DFT results

formula, system, functional, remark, result
gaseous Sn(NMe2)4, name: tetrakis(dimethylamido)tin (TDMASn), ωB97X-D3(BJ), -, q_Hirshfeld(Sn) 0.66 e; q_Hirshfeld per NMe2 ligand -0.16 e
gaseous SnMe3(OSiMe3), name: trimethyl(trimethylsiloxo)tin, ωB97X-D3(BJ), -, q_Hirshfeld(Sn) 0.61 e; Hirshfeld charge on each CH3 ligand -0.10 e; Hirshfeld charge on the trimethylsiloxo ligand -0.30 e
gaseous SnCl3(acac)⁻, "doublet, anion of: (acetylacetonato)trichlorotin", ωB97X-D3(BJ), -, q_Hirshfeld(Sn) 0.41 e; lowest Hirshfeld partial charge on any Cl atom -0.37 e; highest q_Hirshfeld among the Cl atoms -0.36 e; total Hirshfeld charge of the acac fragment -0.32 e; Hirshfeld spin population ρ_spin(Sn) 0.48; minimum stockholder (Hirshfeld) spin population at an individual Cl atom 0.13
gaseous SnMe3Ph⁻, "doublet, anion of: trimethyl(phenyl)tin", ωB97X-D3(BJ), the ion is at best metastable, q_Hirshfeld(Sn) 0.22 e; Hirshfeld charge q of the least positively charged methyl ligand -0.30 e; max. Hirshfeld charge on one Me ligand -0.25 e; Hirshfeld charge on the phenyl ligand -0.37 e; Hirshfeld spin population ρ_spin(Sn) 0.49; lowest spin population on any one methyl ligand from Hirshfeld analysis 0.00